At the r2SCAN level, Sc₂TeS₂ (012) [Fddd, No. 70] shows a surface energy σ of 0.49 J/m2. According to r2SCAN, perovskite-type AgTiO₂F (101) has a surface energy σ of 0.43 J/m2.